Computed values

LDA gives tetragonal indium monotelluride (space group I4/mmm) (under +1% of biaxial strain in the (001) plane) a density of states within about 0.4 eV of the Fermi level of 0.426 states/eV per atom.
LDA predicts that trigonal Co2VSi6 (space group P-3m1) has a density of states within about 0.4 eV of the Fermi level of 0.434 states/eV per atom.
r²SCAN predicts that monoclinic Sn4Ge2PbSi (space group Pm) has a density of states within about 0.4 eV of the Fermi level of 0.176 states/eV per atom and an energy of mixing from Sn2GeSi and Sn2GePb in the P3m1 structure of -5.313 meV/atom.
LAK predicts that N_i^{0} in Hf2CSn MAX phase (32-atom cell) has a density of states within about 0.4 eV of the Fermi level of 0.297 states/eV per atom.
r²SCAN gives cubic ordered LuSe0.75S0.25 (space group Pm-3m) a density of states within about 0.4 eV of the Fermi level of 0.411 states/eV per atom, a highest zone-centre vibration of the computed cell of 236.1 cm⁻¹ and an energy of mixing from LuS and LuSe in the Fm-3m structure of 20.31 meV/atom.
rev-vdW-DF2 predicts that tetragonal PbSn2La (space group P4/mmm) has a density of states within about 0.4 eV of the Fermi level of 0.537 states/eV per atom, a shear modulus (Hill average) of 21.27 GPa, a Young's modulus (Hill average) of 55.92 GPa, a highest zone-centre vibration of the computed cell of 127.7 cm⁻¹, an energy of mixing from LaPb3 and LaSn3 in the Pm-3m structure of 2.642 meV/atom and a Poisson's ratio (Hill average) of 0.315.
LDA gives O_B in AlB2-type magnesium diboride (1 in 16) a density of states within about 0.4 eV of the Fermi level of 0.211 states/eV per atom.
LAK predicts that a neutral Sn vacancy in SnWO4 (space group I41md) (24-atom cell) has a density of states within about 0.4 eV of the Fermi level of 0.343 states/eV per atom.
SCAN predicts that V_Ta^{0} in hexagonal tantalum diselenide (space group P63/mmc) (24-atom cell) has a density of states within about 0.4 eV of the Fermi level of 0.551 states/eV per atom.
GGA-PBE gives orthorhombic Ni3Ta a density of states within about 0.4 eV of the Fermi level of 0.634 states/eV per atom.
rev-vdW-DF2 predicts that Ga_Al^{0} (next to 4 N) in trigonal AlGaNAs (space group P3m1) (32-atom cell) has a density of states within about 0.4 eV of the Fermi level of 0.104 states/eV per atom.
rSCAN gives Nb substituting for Hf (next to 4 C and 2 N) in Hf3TiCN3 (space group P4mm) (8.33% Nb) a density of states within about 0.4 eV of the Fermi level of 0.304 states/eV per atom.
optB88-vdW gives a two-dimensional structure of PtSSe a density of states within about 0.4 eV of the Fermi level of 0.004 states/eV per atom.
GGA-PBEsol gives orthorhombic Si6C5Ge (space group Pmm2) a density of states within about 0.4 eV of the Fermi level of 0.085 states/eV per atom.
GGA-PBEsol gives tetragonal TlLi3TeSe2 (space group P4/mmm) a density of states within about 0.4 eV of the Fermi level of 0.288 states/eV per atom.
LDA predicts that V_N^{0} in trigonal Hg2MgN2 (space group P-3m1) (35-atom cell) has a density of states within about 0.4 eV of the Fermi level of 0.396 states/eV per atom.